Simulation summary

Formula; Space group; Case; Theory; Frequency below which heat is carried in 100 nm grains (50%) [cm-1]; Frequency below which heat is carried in 100 nm grains (90%) [cm-1]
monoclinic lanthanum zinc palladium oxide (La2ZnPdO6); P21/c, no. 14; T = 300 K; r2SCAN; 64; 210
CaZnSi2N4; I-4; at 600 K; r2SCAN; 91; 465
GaS; P-6m2; at 600 K; r2SCAN+rVV10; 84; 140
tetragonal Sm4Si2O7S3; I41/amd, no. 141; T = 300 K; r2SCAN; 57; 228
tetragonal bismuth aluminum chromium oxide (BiAlCrO6); P42nm, no. 102; T = 600 K; r2SCAN; 90; 304
cubic Nb-Ni-Ga compound NbNiGa; F-43m, no. 216; T = 300 K; r2SCAN; 141; 215
rhombohedral calcium hafnium oxide (CaHfO3); R-3, no. 148; T = 600 K; r2SCAN; 74; 222
tetragonal strontium samarium aluminum oxide (SrSm2Al2O7); I4/mmm, no. 139; T = 600 K; r2SCAN; 152; 531